KLiSbCl₆ (space group P3̄1c) was studied in r²SCAN+rVV10, where its density of states effective mass for electrons equals 1.2 m_0, its electron effective density of states (Nc) at 300 K equals 3.2e+19 per cm³, its separation between the lowest conduction band and the next one of the same spin equals 0.00 eV, its separation between Ec↑ and Ec↓ equals 3.72 eV, its valence-band hole effective mass equals 25 m_0 and its m*_DOS,h equals 12 m_0.